DFT (r2SCAN) gives the (110) surface of Heusler TiCo2Al (Fm-3m) (6.1 Å film) a nearest-neighbor distance averaged over all atoms of 2.455 Å, a separation of the film's two opposite outermost atomic planes of 4.135 Å and a shortest interatomic distance of 2.430 Å. DFT (LDA) gives a two-dimensional structure of TlGeF₂Br (#11) (number of layers: 2) (remark: doubtful: the cell may not be fully relaxed) an E_vac − E_CBM of 3.6 eV. DFT (PBEsol) gives a film with its surfaces parallel to the (100) planes of SrPdAl₃ (~13 Å thick, outermost Al replaced by Sn) a mean density of states in a window of roughly ±0.2 eV centred on EF of 0.510 states/eV per atom. DFT (PBEsol) predicts that V_Ta⁰ in LiTaCoAl (#216) (32-atom supercell, elemental reference states) has a formation energy of 2.4 eV. DFT (PBEsol) gives a neutral O interstitial in AmCl3 (P63/m) (24-atom cell) a maximum displacement of a host atom from its unrelaxed position of 0.022 Å. hybrid DFT (HSE06) predicts that Sr₂Pd₃Ge (#166) has a mean density of states in a window of roughly ±0.4 eV centred on EF of 0.340 states/eV per atom. vdW-DF3-opt1 predicts that the (100) surface of Nb5W4 (I4/mmm) (9.7 Å film) has an electron work function of 4.2 eV. hybrid DFT (HSE06) gives the (010) surface of CuBiO2 (C2/m) (7.2 Å film) a γ_surf of 0.2 J m⁻². HISS predicts that Mg₃Hg₂Se₅ (#119) has an electron effective mass of 0.17 m_e. DFT (LDA) gives a two-dimensional structure of WMoS₃Se (#12) (number of layers: 2) a reciprocal of the direction-averaged inverse hole effective mass of 1.302 m_e. DFT (PBEsol) predicts that Sn3Ge3Si2 (Pm) has a mean density of states in a window of roughly ±0.4 eV centred on EF of 0.081 states/eV per atom. mBEEF gives Bi_Zr in ZrTi₂N₃ (#164) (1-in-8 replacement) a mean density of states in a window of roughly ±0.4 eV centred on EF of 0.397 states/eV per atom. N12 predicts that V_Ag⁰ in LaNiAgSi₂ (#129) (30 atoms per supercell) has a mean density of states in a window of roughly ±0.4 eV centred on EF of 0.469 states/eV per atom. DFT (r2SCAN) gives Pd_Ni in FeCo₄Ni₄ (#139) (1-in-12 replacement) a lattice parameter a of 7.430 Å, a c of 3.569 Å, a mean distance between the dopant and its 12 nearest neighbours of 2.531 Å and a ΔV_atom/V_atom of 1.845 %. MS0 gives the (11-20) surface of Na2Li2CaBi2 (R-3m) (12.3 Å film) (remark: doubtful: it includes the strain energy of another functional's geometry) a γ_surf of 0.5 J m⁻². optB88-vdW gives Y_Pt in Pt₂Al₃ (#164) (1-in-12 replacement) a mean density of states in a window of roughly ±0.4 eV centred on EF of 0.218 states/eV per atom.